Simulation summary

At the GGA-PBEsol level, Si2TiZr [Pmc21] (remark: without LO-TO splitting) shows a highest zone-center phonon frequency of 437 cm-1.

According to GGA-PBE, AlAs2Ga2Sb [P3m1] (remark: without LO-TO splitting) has a highest zone-center phonon frequency of 320 cm-1.

According to PET-OMat-S (machine-learned potential), Mn2STe [R3m] (remark: without LO-TO splitting) has a highest zone-center phonon frequency of 270 cm-1.

At the GGA-PBEsol level, Al3NiPt [P3m1] (remark: without LO-TO splitting) shows a highest zone-center phonon frequency of 383 cm-1.

At the PET-OMat-S (machine-learned potential) level, CrGeTe2 [P-3m1] (remark: without LO-TO splitting) shows a highest zone-center phonon frequency of 167 cm-1.

According to GGA-PBE, As4Ga2In3P [R3m] (remark: without LO-TO splitting) has a highest zone-center phonon frequency of 307 cm-1.

According to PBE+D3(BJ), As2SSe2 [Cm] (remark: without LO-TO splitting) has a highest zone-center phonon frequency of 321 cm-1.

At the PET-OMat-S (machine-learned potential) level, CrO4Ti [Cmmm] (remark: without LO-TO splitting) shows a highest zone-center phonon frequency of 743 cm-1.

According to PET-OMat-S (machine-learned potential), Fe3CoPdNi [Amm2] (remark: without LO-TO splitting) has a highest zone-center phonon frequency of 277 cm-1.

According to bond-order (force field), Cd4Te5Zn [Imm2] (remark: without LO-TO splitting) has a highest zone-center phonon frequency of 230 cm-1.

According to SevenNet-0 (machine-learned potential), Al8Co3 [C2/m] (remark: without LO-TO splitting) has a highest zone-center phonon frequency of 360 cm-1.

At the PET-OMAD-S (machine-learned potential) level, Cs5ClBr4 [I4/m] (remark: without LO-TO splitting) shows a highest zone-center phonon frequency of 100 cm-1.